Computed values

HfZr3O8 in Amm2, neutral O vacancy (site 6 of 6), 24-atom cell, from the pure elements; PBEsol; formation energy E<sub>f</sub> 6.21 eV
InGa3As2Sb2 in Pm, neutral Ga interstitial, 32-atom cell; PBE; maximum host-atom displacement 0.203 Å